First-principles data

Pt2NiCu3 (110) [No. 12], slab thickness = 10.1 Å
functional: vdW-DF-C09
remark: doubtful: it includes the strain energy of another functional's geometry
surface energy: 2.8 J m⁻²

TiRu4Ge3 (100) [No. 139], slab thickness = 10.6 Å
functional: HSE06
remark: doubtful: it includes the strain energy of another functional's geometry
surface energy: 1.8 J m⁻²

MgHf2S4 (001) [No. 12], slab thickness = 16.4 Å
functional: mBEEF
remark: doubtful: it includes the strain energy of another functional's geometry
surface energy: 1.5 J m⁻²

Zn2Ga2Al3 (100) [No. 12], slab thickness = 5.7 Å
functional: r2SCAN
surface energy: 0.7 J m⁻²